Calculated properties

| Compound | Symmetry | Functional | Net moment [μB per atom] |
|---|---|---|---|
| La3MnGaS7 | P63 | r2SCAN | 0.00 |